Calculated properties

1. strontium dithionate in #146: rVV10 compression modulus 10 GPa
2. TaAu in P4/nmm: optB88-vdW (remark: doubtful) D(E) averaged from about 0.2 eV below to about 0.2 eV above E$_{F}$ 0.800 states/eV per atom
3. TiVTaS$_{6}$ in #156: BEEF-vdW (remark: doubtful: it relaxed to a cell whose proportions differ from the given one's by over 8%) magnetic moment 0.11 μ_B/atom
4. Mo2Co5NiAl4 in I4/mmm: r2SCAN meta-GGA V/N 11.8 A^3/atom
5. HfSn$_{4}$S$_{6}$Se$_{4}$ in #156, +1.5% biaxial strain in the (0001) plane, other dimensions held: PET-OMat-S+D3(BJ) (machine-learned potential) min. optical phonon freq. at Γ (imag. as negative) 13.71 cm^-1
6. SrCaNI in #187: TASK computed minimum vertical band gap 3.351 eV
7. In3GaTeS3 in Pm, +1.5% biaxial strain in the (001) plane, other dimensions held: DFT (PBEsol) min. optical phonon freq. at Γ (imag. as negative) 39.89 cm^-1
8. SrAlSn in #187: HSE06 hybrid DFT (remark: without LO-TO splitting) highest phonon wavenumber at q = 0 (without LO–TO splitting) 329 cm^-1
9. ZrMo2AlN4 in P3m1: DFT (PBEsol) E$_{form}$ -0.73 eV atom⁻¹
10. HfCrAg in #129: r2SCAN meta-GGA V/N 16.6 A^3/atom
11. ZrCo2In in Immm: r2SCAN meta-GGA V/N 15.3 A^3/atom
12. Ca4Pd4ZnAg in C2/m: r2SCAN+SOC D(E) averaged from about 0.2 eV below to about 0.2 eV above E$_{F}$ 0.368 states/eV per atom
13. HfAg$_{2}$ in #191: PET-OMat-S (machine-learned potential) V/N 18.8 A^3/atom
14. 1T-hafnium disulphide in #164, +1.5% biaxial strain in the (0001) plane, other dimensions held: PET-OMat-S+D3(BJ) (machine-learned potential) min. optical phonon freq. at Γ (imag. as negative) 140.0 cm^-1
15. Hf3Se2 in I4/mmm, +1% uniaxial strain along [110]: rVV10 D(E) averaged from about 0.2 eV below to about 0.2 eV above E$_{F}$ 0.339 states/eV per atom, strain energy E$_{s}$ 1.631 meV/atom, tension-positive uniaxial stress 2.198 GPa
16. TiAgF$_{6}$ in #2, +1.5% biaxial strain in the (001) plane, other dimensions held: HSE06 hybrid DFT computed band gap E$_{g}$ 2.56 eV
17. Cs$_{2}$CaCd$_{2}$S$_{4}$ in #12, -1.2% uniaxial strain along [100]: r2SCAN meta-GGA a 15.86 Å, unit-cell edge length b 4.251 Å, c lattice constant 8.151 Å, density 4.179 g/cm³, avg. NN distance r$_{NN}$ 2.786 Å, minimum first-shell distance around Cd 2.465 Å
18. MgCdHg$_{2}$S$_{4}$ in #121: DFT (PBEsol) Debye temperature (elastic) 197.7 K
19. TiNiGe in #187: r2SCAN+rVV10 E$_{form}$ -0.63 eV atom⁻¹
20. TaCoGe in #129, +1.5% uniaxial strain along [001], other dimensions held: HISS computed band gap E$_{g}$ 0.00 eV
21. Sn$_{7}$C$_{3}$ in #44: r2SCAN meta-GGA (remark: without LO-TO splitting) highest phonon wavenumber at q = 0 (without LO–TO splitting) 614 cm^-1
22. Sc$_{2}$PdSi$_{2}$ in #127: MS0 V/N 16.9 A^3/atom
23. BaSrAu$_{4}$ in #71: r2SCAN meta-GGA (remark: without LO-TO splitting) highest phonon wavenumber at q = 0 (without LO–TO splitting) 122 cm^-1
24. VTa$_{2}$ in #139: DFT (PBEsol) room-temperature resistivity 22.7 micro-ohm cm